Calculations on RbMgAsBr₃Cl₃ in P1 with PBEsol yield a GH of 6.16 GPa, an E_VRH of 16.32 GPa, a maximum zone-centre phonon frequency ω_max of the modelled cell of 302.8 1/cm, an excess enthalpy over a mechanical mixture of P312 RbMgAsCl₆ and P312 RbMgAsBr₆ of -0.080 meV per atom, a νH of 0.325 and a longitudinal wave velocity of the polycrystalline aggregate of 2.771 km/s.
With PET-OMAD-S (machine-learned potential), we obtain for YScV2O8 in I-4m2 a GH of 50.53 GPa, an E_VRH of 135.4 GPa, a maximum zone-centre phonon frequency ω_max of the modelled cell of 917.0 1/cm, an excess enthalpy over a mechanical mixture of I41/amd YVO₄ and I41/amd ScVO₄ of 14.24 meV per atom, a νH of 0.340 and a longitudinal wave velocity of the polycrystalline aggregate of 7.160 km/s.
With MACE-MPA-0 (machine-learned potential), we obtain for CaGa₂Sb₂O₇ in R32 a GH of 17.19 GPa, an E_VRH of 46.69 GPa, an elastic modulus C11 of 100.8 GPa, an elastic modulus C12 of 74.26 GPa, an elastic modulus C13 of 18.03 GPa and an elastic modulus C33 of 87.56 GPa.
Calculations on HfTaIr₄Zn₂ in P4/mmm with PET-OMat-S (machine-learned potential) yield a GH of 81.52 GPa, an E_VRH of 217.7 GPa, an elastic modulus C11 of 294.7 GPa, an elastic modulus C12 of 163.6 GPa, an elastic modulus C13 of 197.1 GPa and an elastic modulus C33 of 276.4 GPa.